Computed values

According to DFT-PBEsol, GdZn2Al2 (No. 139) has a min. optical phonon freq. at Γ (imag. as negative) of 88.85 cm^-1.
At the DFT (r2SCAN) level, TiPd4 (I4/m) (on the lattice of CrPd4) shows a min. optical phonon freq. at Γ (imag. as negative) of 119.2 cm^-1.